Simulation summary

[r2SCAN+D4] alpha-GeTe [R3m]: electron effective mass for density of states calculations = 0.88 m_0, minimum interband spacing to the next-higher band over near-edge electron states = 0.21 eV, electron effective mass in the lightest direction = 0.11 m_0, maximum directional electron effective mass = 0.36 m_0, splitting between the lowest and next conduction bands at the conduction band minimum = 0.28 eV, DOS effective mass md* for holes = 1.01 m_0
[r2SCAN] tetragonal gallium antimonate [I41md]: electron effective mass for density of states calculations = 0.26 m_0, electron effective mass in the lightest direction = 0.23 m_0, maximum directional electron effective mass = 0.28 m_0, splitting between the lowest and next conduction bands at the conduction band minimum = 3.29 eV, DOS effective mass md* for holes = 1.52 m_0, smallest principal effective mass of holes = 1.40 m_0